Computed values

ThCoSn (space group #189); PBEsol with the coupling to phonons; electronic heat capacity coefficient γel: 1.99 mJ/(mol K²)